[HSE] amorphous InGaZnO4 of low density (5.24 g/cm³), O vacancy holding one H (charge 0; as H on metal; the missing O was bonded to 2 Ga and 1 Zn; nearest metals Ga at 1.8 Å, Ga at 1.8 Å, In at 3.0 Å, Zn at 3.1 Å and Zn at 4.0 Å) (remark: not checked against measurements; a learned potential made the glass): energy relative to the mean of the two neighbouring charge states (positive if this form is never stable) = 1.21 eV